DFT results

crystal & case & functional & remark & adsorption energy, with more negative values meaning stronger binding [eV] \\
\hline
CH$_{3}$ on the Ru(10-15) surface at a 2,4-dimethylpentadienyl precoverage of 1.2 nm⁻² & 1.69 nm² cell, dmpd: 2,4-dimethylpentadienyl & RPBE//rev-vdW-DF2 & the same calculation in rev-vdW-DF2 missed its lab check on clean surfaces & -2.04 \\